Cs1 Lu1 Te2 in #166 by HSE06 hybrid DFT → calculated least direct gap 2.65 eV
Ag1 Li1 O4 S1 in #82 by HSE06 hybrid DFT → calculated least direct gap 5.54 eV